Simulation summary

formula & theory & remark & result & experimental value \\
\hline
tetragonal Ni$_3$P (110)/TiO$_2$ (100) [P4$_2$/mnm] interface & r2SCAN+rVV10 with HSE06 band edges & this method failed a lab check: a barrier's change between two metals on one substrate & electron barrier height 0.463 eV; hole barrier height 2.91 eV & - \\
P42/mnm IrO2(100) on P-421m BaTe3(100) & r2SCAN+rVV10 with HSE06 band edges & this method failed a lab check: a barrier's change between two metals on one substrate & electron barrier height 0.979 eV; hole barrier height 0.403 eV & - \\
cubic TiN (100)/cubic BP (100) interface & r2SCAN+rVV10 with HSE06 band edges & this method failed a lab check: a barrier's change between two metals on one substrate & electron barrier height 1.19 eV; hole barrier height 0.755 eV & - \\
rhombohedral Bi$_4$Se$_3$ (0001)/rhombohedral MoS$_2$ (0001) interface & r2SCAN+rVV10 with HSE06 band edges & this method failed a lab check: a barrier's change between two metals on one substrate & electron barrier height 0.311 eV; hole barrier height 1.10 eV & - \\
bcc Na (110)/hexagonal K$_3$P (10-10) interface & r2SCAN+rVV10 with HSE06 band edges & this method failed a lab check: a barrier's change between two metals on one substrate & electron barrier height 0.448 eV; hole barrier height 0.425 eV & - \\
1L ZrNCl on an Ir (111) electrode & r2SCAN+rVV10 with HSE06 band edges & this method failed a lab check: a barrier's change between two contacts, against spectra & electron barrier height 0.534 eV; hole barrier height 2.35 eV & - \\
1L ZrS$_3$ on an Ir (100) electrode & r2SCAN+rVV10 with HSE06 band edges & the sheet didn't stay whole; this method failed a lab check: a barrier's change between two contacts, against spectra & electron barrier height 0.306 eV; hole barrier height 1.72 eV & - \\
bcc Mo (110)/trigonal CaMg$_2$As$_2$ (10-11) interface & r2SCAN+rVV10 with HSE06 band edges & this method failed a lab check: a barrier's change between two metals on one substrate & electron barrier height 0.474 eV; hole barrier height 1.37 eV & - \\
cubic PtSn$_2$ (110)/cubic Gd$_2$O$_3$ (110) interface & r2SCAN+rVV10 with HSE06 band edges & this method failed a lab check: a barrier's change between two metals on one substrate; 4f levels left out & electron barrier height 2.37 eV; hole barrier height 3.03 eV & - \\
Eu/CdS (000-1) contact & r2SCAN with HSE06 band edges & this method failed a lab check: a barrier's change between two contacts on one III–V crystal; this method failed a lab check: a barrier's change between two nitrides or other such compounds on Si or Ge & electron barrier height -0.578 eV; hole barrier height 2.74 eV & - \\
film of Cr (110) on La$_2$SiO$_5$ (100) & r2SCAN+rVV10 with HSE06 band edges & - & electron barrier height 2.07 eV & - \\
cubic YH$_2$ (111)/rhombohedral La$_4$Ti$_3$O$_{12}$ (0001) interface & r2SCAN+rVV10 with HSE06 band edges & this method failed a lab check: a barrier's change between two metals on one substrate & electron barrier height 0.349 eV; hole barrier height 4.15 eV & - \\
fcc Au (110)/cubic HfO$_2$ (110) interface & r2SCAN+rVV10 with HSE06 band edges & this method failed a lab check: a barrier's change between two metals on one substrate & electron barrier height 2.78 eV; hole barrier height 2.65 eV & Au on HfO2: Schottky barrier for electrons = 3.7 eV (film, internal photoemission) \\
W/Ga$_2$AsSb (110) contact & r2SCAN with HSE06 band edges & this method failed a lab check: a barrier's change between two contacts on one III–V crystal; this method failed a lab check: a barrier's change between two nitrides or other such compounds on Si or Ge & electron barrier height 0.242 eV; hole barrier height 0.169 eV & - \\
Ir(111) on La2SiO5(−101) (X1 oxyorthosilicate structure) & r2SCAN+rVV10 with HSE06 band edges & - & electron barrier height 3.51 eV & - \\
IrO$_2$/Ge (111) contact & r2SCAN with HSE06 band edges & this method failed a lab check: a barrier's change between two nitrides or other such compounds on Si or Ge & electron barrier height 0.436 eV; hole barrier height 0.217 eV & - \\